DFT results

PBE predicts that Li₃Cd₃Ag₆Sn₄ (Cm, #8) has a mean separation ⟨d⟩ between lithium and its 12 closest neighbors of 3.029 angstrom and a mean separation ⟨d⟩ between cadmium and its 12 closest neighbors of 3.057 angstrom.